Calculated properties

At the DFT (r2SCAN) level, an H atom (of a hydroxyl; nearest O at 0.987 and 1.90 Å; its O has Zn at 2.05 Å (which has 4 O), Zn at 2.05 Å (4 O), Zn at 2.15 Å (4 O)) at interstitial H (charge +1; as a hydroxyl; nearest metals Zn at 2.5 Å, Zn at 2.5 Å, Zn at 2.6 Å, Zn at 2.7 Å and Ga at 3.2 Å) in amorphous multicomponent oxide with In, Ga and Zn cations in a mole ratio of 1:1:4 (remark: such values missed their lab check, which had only other elements; a learned potential made the glass) shows a quadrupole coupling C_Q of ²H of 0.232 MHz and a field-gradient asymmetry η of 0.02.
At the rev-vdW-DF2 level, the reaction Al(CH₃)₂Cl* + TiF₄* → Al(CH₃)₂ClF* + TiF₃* on the Al-terminated Al₃Ti(110) surface (remark: this method puts whole depositions too far uphill; an adsorbate has partly split) shows a reaction energy (each species adsorbed separately) of 0.27 eV.
According to LC-ωPBE-D3(BJ)/SMD//B3LYP-D4, the aqueous cleavage of the Zr-N bond of ZrF3-NHZr(OH)3 (a cluster model of the oxidised surface of a nitride of Zr) by water (3 further explicit waters, in pure water, hydrolysis) (remark: this method missed its lab check; includes the metal's uptake of water; the metal may hold too few waters; forms with a further bridge, which can be much lower, were left out) has a Gibbs energy of the reactant complex relative to the separated reactants (25 °C) of -177.8 kJ/mol, a Gibbs energy of the transition state relative to the separated reactants (Zr-N breaks, 25 °C) of -99.5 kJ/mol and a Gibbs energy of the product complex relative to the separated reactants (25 °C) of -217.1 kJ/mol.
At the ωB97M-V//r2SCAN+rVV10 level, the reaction O-H* + (O)2HfCl2* → (O)3HfCl* + HCl (later ligand exchange; following O-H* + HfCl4 → O-HfCl3* + HCl and then O-H* + O-HfCl3* → (O)2HfCl2* + HCl; the grafted Hf is bonded to two O and one OH of the surface) on amorphous SiO2 with 4.1 OH per nm² (1.45 nm² cell) (remark: not checked against measurements; one patch of a glass that a learned potential made) shows a reaction energy (to the separated products) of 1.27 eV, a reaction energy (to the adsorbed products, before desorption) of 0.73 eV and a desorption energy of the gaseous product of 0.54 eV.
According to r2SCAN+rVV10//rev-vdW-DF2, Al(C₂H₅)I* dissociation into AlI* and C₂H₅* on the Al/Sc-terminated Al₃Sc(111) surface (remark: this method puts whole depositions too far uphill) has a reaction energy (each species adsorbed separately) of 0.19 eV.
At the rev-vdW-DF2 level, an adsorbed iodine atom on Si-terminated TiSi₂(111) (C54 phase) in the presence of 17.6 preadsorbed Si atoms per nm² (1.36 nm² cell) (remark: the surface itself rearranges; the layer rearranges into a lower form than its reference; the layer has a lower arrangement that the search missed; the search may have missed a lower arrangement of the layer) shows a net Bader charge on the adsorbate of -0.47 e, a work function change on adsorption of 0.19 eV and a highest harmonic wavenumber of the adsorbate of 136 cm-1.
According to DFT-PBEsol, ruthenium monoaluminide (RuAl) (space group Pm3̄m) (in compression along [110], other stresses relaxed) (remark: not checked against measurements; in r2SCAN an instability sets in before the peak) has an ideal compressive strength (first peak of the true stress) of 36.4 GPa and an engineering compressive strain at the peak stress of 14 %.
According to PBE0-D3(BJ)//ωB97X-D3(BJ), F⁻ formation from gaseous CH₂FCH₂ by electron-induced ion-pair dissociation, leaving C₂H₄⁺ (parent molecule: 2-fluoroethyl radical) (remark: not checked against measurements) has a thermochemical threshold energy at 0 K of 9.14 eV.
According to rev-vdW-DF2, CF₂O* → CF₂* + O* on W(110) has a O-C distance in the transition state (breaking bond) of 1.69 Å, a magnitude of the transition state's imaginary frequency (rigid slab) of 359 cm-1, a net Bader charge on the adsorbate in the transition state of -1.26 e and a zero-point correction to the forward barrier of -0.02 eV.
At the DFT-PBEsol level, anatase TiO₂ with 1 Ti replaced by Zr in a supercell of 8 formula units ((101) film at +2% biaxial strain, space group P1, the ideal anatase cell's axes) (remark: not checked against measurements; includes local shifts around the defects) shows a mean polar displacement of Ti along a of 0.004 Å, a mean polar displacement of Ti along b of 0.014 Å and a mean polar displacement of Ti along c of 0.002 Å.
According to DFT-PBEsol, the band of the Si-H stretch of SiH bonded to three C (3 modes per cell) at the reacting site after the step Si-H* + SiMe3(NMe2) → Si-SiMe3* + HNMe2 on 4H-SiC(0001) surface with each topmost Si atom terminated by one H (1.0 nm² cell) (remark: the product may have lower forms) has a mean length of the stretching bonds of 1.493 Å.
According to transition-state theory on HSE06-D3(BJ)//r2SCAN+rVV10, the reaction O-H* + Hf(MeCp)2Me2 → O-Hf(MeCp)Me2* + MeCpH (Hf(MeCp)2Me2 = dimethylbis(methylcyclopentadienyl)hafnium) on a-Al₂O₃ with a surface OH coverage of 7.2 per nm² (2.22 nm² cell, gas at 10 Pa) (remark: r2SCAN+rVV10 missed its lab check on sticking probabilities; includes a surface proton's move; one patch of a glass that a learned potential made; the slab has a lower form; with estimated vibrations) has a log10 of the rate constant of the reaction from the adsorbed state in s⁻¹ (250 °C) of 2.4.
At the rev-vdW-DF2 on r2SCAN+rVV10 geometries level, one H2O molecule in organosilica glass (SiCOH) with Si:CH3 = 3:2 (model composition Si₂₇C₁₈O₄₅H₅₄) (at one cell's bottleneck, centred 2.37 Å from the nearest atom of the undisturbed glass, closest contact H to H 2.08 Å) (remark: not checked against measurements; the glass is a bond-switching model; a lower path may be missing) shows a barrier to permeation (highest point of the easiest path through the glass, relative to the free gas) of -0.15 eV and a barrier to diffusion (highest point of the easiest path through the glass, relative to the lowest site) of 0.36 eV.
According to DFT (r2SCAN), rhombohedral InGaZnO₄ (R3m) with Tl substituting for 25% of the Ga (3.1×10²¹ dopants per cm³) (crystal with Ga and Zn in separate layers, periodic array of neutral dopants, at the undoped r2SCAN lattice) (remark: not checked against measurements) has a mean linear lattice strain if the cell were freed of 1.321 %, a lattice strain along c if the cell were freed of 0.525 %, a lattice strain perpendicular to c if the cell were freed of 1.720 %, a linear lattice strain per dopant density of 4.31 Å³ and a calculated change in the band gap from the dopants' lattice strain alone of -0.133 eV.
According to rev-vdW-DF2, the reaction MoOCl3* → MoOCl2* + Cl* on Mo/Si-terminated tetragonal MoSi2(110) has a Mo-Cl distance in the transition state (breaking bond) of 3.37 Å, a magnitude of the transition state's imaginary frequency (rigid slab) of 71 cm-1, a net Bader charge on the adsorbate in the transition state of -1.46 e and a zero-point correction to the forward barrier of -0.02 eV.
At the harmonic transition-state theory on r2SCAN+rVV10//rev-vdW-DF2 level, RuH₂(PF₃)* → RuH(PF₃)* + H* on Ru(0001) (remark: the same calculation in rev-vdW-DF2 missed its lab check on barriers; the barrier may be too low, as DFT didn't follow the whole path) shows a log10 of the forward rate constant in s⁻¹ (200 °C) of 12.0, a log10 of the forward rate constant in s⁻¹ (300 °C) of 12.2 and a log10 of the forward rate constant in s⁻¹ (400 °C) of 12.3.
At the DFT (r2SCAN) level, an O atom (bonded to 1 Ga and 2 Zn; 3.91 Å from the defect) at interstitial H (charge +1; as a hydroxyl; nearest metals Zn at 2.4 Å, Zn at 2.4 Å, Zn at 2.4 Å, Ga at 2.4 Å and In at 2.7 Å) in amorphous InGaZnO4 of low density (5.53 g/cm³) (remark: not checked against measurements; a learned potential made the glass; without the cell's charged background, about 0.2 eV higher per unit of positive charge; with the core hole its sign may differ) shows an initial-state O 1s binding-energy shift (relative to its element's mean in the defect-free film) of 0.14 eV and an initial-state O 1s binding-energy shift (relative to the same atom without the defect) of 0.14 eV.
At the one-shot HSE06 on r2SCAN+rVV10 orbitals and geometries level, a substrate-free HfO₂ film 12 cation layers thick, cut parallel to the (110) plane of the monoclinic P21/c crystal (bare) (remark: not checked against measurements; the k-mesh can miss a band edge) shows an electron affinity (from the bulk band edge, mean of both faces) of 1.20 eV.
According to r2SCAN + Kubo-Greenwood on PBEsol geometries, Cu randomly substituted for Al in copper dialuminide (CuAl₂) (space group I4/mcm) (2.9 per 100 lattice sites, or 4% of the Al sites, atoms at rest, averaged over directions) (remark: not checked against measurements) has a residual resistivity of 6.6 μΩ cm and a residual resistivity per defect concentration of 2.3 μΩ cm per % of sites.
According to ωB97M-V//r2SCAN+rVV10, SiMe3(NMe2) adsorbed on β-Si3N4(0001) with 6.0 F and 6.0 NH per nm² (coverage 0.67 per nm², intact) (remark: not checked against measurements) has an adsorption energy (negative if bound) of -0.57 eV.
According to LAK + Landauer transport, the asymmetric 44.4° grain boundary (1 -11 5)/(-1 -1 1) (Σ21) in fcc Rh (remark: the same calculation in r2SCAN missed its lab check) has a specific resistance of 0.427 fΩ m², a mean electron reflection probability (incident from the (1 -11 5) grain) of 51.1 %, a mean electron reflection probability (incident from the (-1 -1 1) grain) of 48.0 % and a Landauer conductance per area of 1.161 ×10¹⁵ S/m².
According to rev-vdW-DF2, SiHCl₂/Mo(321) has a net Bader charge on the adsorbate of -0.89 e, a work function change on adsorption (one adsorbate per 1.11 nm²) of 0.12 eV and a highest harmonic wavenumber of the adsorbate of 1400 cm-1.
At the HSE06 on r2SCAN geometries level, an In atom (bonded to 5 O and 1 H; to 5 O without the defect; 2.00 Å from the defect) at an O vacancy holding one H (charge -1; as H on metal; the missing O was bonded to 2 In and 1 Zn; nearest metals Ga at 1.1 Å, Zn at 1.8 Å, Zn at 2.0 Å, In at 3.3 Å and Zn at 3.4 Å) in amorphous multicomponent oxide with In, Ga and Zn cations in a mole ratio of 3:1:1 (remark: such values missed their lab check, which had only other elements; a learned potential made the glass; it may ionize in a larger cell; metals trap two of the electrons, and in HSE06 such forms are almost never as stable as charge +1; the sign means little, as η is near 1) shows a quadrupole coupling C_Q of ¹¹⁵In of -140 MHz.
At the r2SCAN+rVV10 level, rutile TiO2 with 1 Mg for Ti and 1 W for Ti in 8 formula units (lowest arrangement found, stress-free, space group P1) (remark: not checked against measurements) shows a mean bond length of Ti of 1.942 Å, a shortest bond of Ti of 1.819 Å, an effective coordination number of Ti of 5.6, a largest displacement of Ti from its ideal site of 0.16 Å, a mean bond length of W of 1.903 Å and a shortest bond of W of 1.822 Å.
According to PBEsol on r2SCAN geometries, a single interstitial Al atom in a-Y₂O₃ (charge +3, Fermi level at mid-gap, mean over cells' lowest sites) (remark: not checked against measurements; a learned potential made the glass; the glass settled further in some cells) has a solution energy (against bulk Al) of -3.27 eV and a solution energy (against a free Al atom) of -7.07 eV.
According to ωB97M-V//ωB97X-D3(BJ), the gas-phase dissociative ionization e⁻ + PHEt → PEt + H⁺ + 2 e⁻ (remark: not checked against measurements) has a thermochemical threshold energy at 0 K of 16.71 eV.
At the scalar-relativistic MP2 level, a single gas-phase pair of neutral Sc and As atoms (lowest electronic state found, relative to the separate atoms) (remark: not checked against measurements) shows an interaction energy (0.25 Å apart) of 7595.1 eV, an interaction energy (0.3 Å apart) of 4931.9 eV, an interaction energy (0.35 Å apart) of 3391.6 eV, an interaction energy (0.4 Å apart) of 2433.0 eV, an interaction energy (0.45 Å apart) of 1724.7 eV and an interaction energy (0.5 Å apart) of 1231.0 eV.
At the optB88-vdW//rev-vdW-DF2 level, the decomposition of chemisorbed or physisorbed CH₂C to surface-bound CHC and H on Co/Si-terminated CoSi₂(110) (remark: not checked against measurements) shows a reaction energy (each species adsorbed separately) of 0.56 eV.
According to PBE0-D3(BJ)//ωB97X-D3(BJ), the reaction Mo(O)HCl(g) → Mo(O)H(g) + Cl(g) (remark: not checked against measurements) has a bond dissociation energy at 0 K of 4.64 eV.
At the r2SCAN+rVV10 level, the etch step *Ir + *OH + HCl(g) → *Ir-Cl + H2O(g) (HCl turning OH into H2O; once the site has reacted with 1 HCl) on clean (110) surface of IrO₂ (1.20 nm² cell) (remark: not checked against measurements) shows a reaction energy (from the separated reactants to the separated products) of 0.87 eV, a reaction energy (from the separated reactants to the separated products, at the best site found) of -0.23 eV and a reaction energy (from the separated reactants to the adsorbed products, before desorption) of -1.85 eV.
According to optB88-vdW//PBE0-D3(BJ), the gas-phase reaction Al(CH3CH(CH2)CH3)Br2 → AlHBr2 + CH3C(CH2)CH3 (remark: the same calculation in ωB97M-V missed its lab check) has a reaction enthalpy at 298 K of 102.1 kJ/mol.
According to HSE06 on r2SCAN geometries, the four-layer hexagonal inclusion on (111) in elemental silicon (Si) (space group Fd3̄m) (both faces together, repeated every 50 Å) (remark: not checked against measurements) has a calculated band gap without the fault of 1.139 eV.